formula & system & method & remark & result \\
\hline
aqueous oxidation of the Si-H bond of SiH2(CH3)-H (a cluster model of hydrogen-rich SiC or SiCO) by HO2⁻ & 3 further explicit waters, etchant at 1 mol/L, multistep oxidation & DLPNO-CCSD(T)/CBS//B3LYP-D4 plus ωB97M-V/SMD solvation & this method missed its lab check & Gibbs energy barrier at 25 °C (largest rise from the reactants or any minimum reached first) 74.6 kJ/mol; log10 of the Eyring rate per bond in s⁻¹ (25 °C, 1 mol/L of etchant) -0.3 \\
pseudomorphic Si$_{0.5}$Ge$_{0.5}$/Si(001) & Ge atom (bonded to 4 Si at 2.40 to 2.60 Å; 3.6 Å from the defect's centre; 0.9 Å into the Si0.5Ge0.5 from the interface) at a Si vacancy (charge -2; 3.5 Å into the Si0.5Ge0.5 from the interface) in a stack & r²SCAN ΔSCF on HSE06 geometries & atoms' shifts narrowly missed their lab check; one small model of the interface & core-level Ge 2p binding-energy shift (relative to the same atom without the defect) -0.83 eV \\